DFT results

Calculations on the V_Br× defect in cubic Cs₂NaAsBr₆ [Fm-3m, No. 225] (supercell size: 30 atoms, reference: pure elements) with PBEsol+D3(BJ) (remark: doubtful: it includes the strain energy of another functional's geometry) yield a defect formation energy of 3.1 eV. Calculations on the Hᵢ× defect in cubic K₂NaCoN₆O₁₂ [Fm-3, No. 202] (supercell size: 44 atoms, reference: pure elements) with SCAN+rVV10 (remark: doubtful: it includes the strain energy of another functional's geometry) yield a defect formation energy of 0.4 eV.